Simulation summary

r2SCAN predicts that hexagonal Ta3NbW2C6 (space group #189) has a density of 13.34 g/cm³, a mean distance to the closest neighbouring atom of 2.231 Å, a lattice constant a of 5.197 Å, a lattice parameter c of 5.724 Å, an average distance between Nb and its 6 nearest neighbours of 2.249 Å and an average distance between W and its 6 nearest neighbours of 2.214 Å.
PBE gives orthorhombic Hf2Co3GeSi3 (space group #38) a density of 8.987 g/cm³, a mean distance to the closest neighbouring atom of 2.434 Å, a lattice constant a of 3.973 Å, a length of lattice vector b of 10.29 Å, a lattice parameter c of 6.240 Å and an average distance between Hf and its 12 nearest neighbours of 2.837 Å.
PBE gives rhombohedral Na3LiSb2Nb2O12 (space group #146) a density of 4.909 g/cm³, a mean distance to the closest neighbouring atom of 2.053 Å, a lattice constant a of 5.466 Å, a lattice parameter c of 27.34 Å, an average distance between Li and its 3 nearest neighbours of 2.221 Å and an average distance between Na and its 3 nearest neighbours of 2.335 Å.
PBE predicts that rhombohedral AlGa3SbAs3 (space group #160) has a density of 4.771 g/cm³, a mean distance to the closest neighbouring atom of 2.526 Å, a lattice constant a of 8.306 Å, a lattice parameter c of 10.18 Å, an average distance between Al and its 4 nearest neighbours of 2.536 Å and an average distance between Ga and its 4 nearest neighbours of 2.548 Å.